Formula, Space group, Case, Functional, Result
LaBiO2I2, -, "As substituting for Bi in a sheet, 1 in 4", PBE+rVV10L, theoretical largest spacing between adjacent energy levels near the Fermi level 2.191 eV; theoretical occupied-unoccupied gap 2.191 eV
trigonal ordered Sc0.5Ga0.5N (11-20), P3m1, 5.1 Å film, GGA-PBE, average nearest-neighbour interatomic distance 1.956 Å; slab thickness between the outermost nuclei 3.544 Å; closest atom–atom distance 1.872 Å